r2SCAN meta-GGA run on Hf4N5Zr in R-3m, (010) in-plane biaxial strain of +3% finished: calculated band gap E_g = 0.00 eV
r2SCAN meta-GGA run on In3Ru in P4_2/mnm, under uniaxial strain of -1.5% in the [001] direction finished: calculated band gap E_g = 0.36 eV
GLLB-SC run on CuPt-type GaInP2, (0001) in-plane biaxial strain of +2% finished: calculated band gap E_g = 1.06 eV; vs experiment: unstrained GaInP2 (CuPt-ordered, R3m): band gap = 1.8 eV (298 K, approximate, spontaneously ordered sample)
HSE06@PBE run on GaSeTeTl in P4/mbm finished: calculated band gap E_g = 0.96 eV